compound & symmetry & method & elastic Debye temperature [K] \\
\hline
B1 Se3 Y4 & No. 65 & r²SCAN & 368.0 \\